Within MACE-MPA-0 (machine-learned potential), ZrVCo (space group Imma) (remark: doubtful: the cell and its end members may not have kept one structure) is found to have a formation energy referenced to the I4/mcm phases of V2Co and Zr2Co of -67.35 meV atom⁻¹.